At the HSE06 level, tetragonal ZrPdGe2 (P4/nmm, #129) (on the lattice of ZrAuGe2) shows a calculated band-gap energy of 0.00 eV.
According to r2SCAN, tetragonal BaAuCdGe2 (I-4m2, #119) has an atomic volume of 23.7 Å³/atom.
According to PBEsol, Zr4Si2CN (P-3m1) has an atomic volume of 15.4 Å³/atom.
According to PBEsol, orthorhombic Mg3Se2Te (Imm2, #44) has an incompressibility of 43 GPa.